compound  system  theory  remark  cobalt 2p3/2 core-electron binding energy shift (ΔCEBE) from the same level in the substrate [eV]
bare CoSi2(111), ending in a Si-Co-Si trilayer  surface Co atom (bonded to 7 Si, and to I of the adsorbate; 0.5 Å below the adsorbate-free surface's top heavy atom) beside reacted HfI4 (split into HfI3 (on Co and Si) and I (on Co and Si)), coverage 0.91 per nm²  RPBE ΔSCF on r²SCAN+rVV10 geometries  its lab check passed, but had no case like this; other products may be lower  -0.24